Q: What does r2SCAN+Gutzwiller give for ScFe2SiC (Cmcm)?
A: The Gutzwiller mass enhancement m*/m is 1.14, the Sommerfeld constant per mole of formula units from the Gutzwiller method is 11.3 mJ/(mol K²) and the Gutzwiller rms local moment √⟨m_z²⟩ at the most magnetic site is 1.61 Bohr magnetons.